{"compound": "Mg4W2O9", "space_group": "C2/c", "method": "r²SCAN+U", "highest phonon frequency ω_max [cm^-1]": 854, "frequency of the highest longitudinal optical (LO) mode at the Γ point [cm^-1]": 851, "average phonon frequency ⟨ω⟩ [cm^-1]": 385, "TD derived from the average phonon frequency [K]": 739, "width of the widest forbidden frequency range between phonon bands [cm^-1]": 12, "zero-point energy [meV/atom]": 71.7}
{"compound": "E-phase TiNiSi", "system": "holes", "method": "HSE06+SOC", "maximum S²σ/τ at 300 K [×10¹⁰ W/(m K² s)]": 9.3, "maximum S²σ/τ at 600 K [×10¹⁰ W/(m K² s)]": 14, "maximum S²σ/τ at 900 K [×10¹⁰ W/(m K² s)]": 9.2}